First-principles data

Calculations on RbK5F6 (space group C2/m) with PBEsol yield a mean distance from K to its 6 nearest neighbours of 2.668 Å and a mean distance from Rb to its 6 nearest neighbours of 2.744 Å.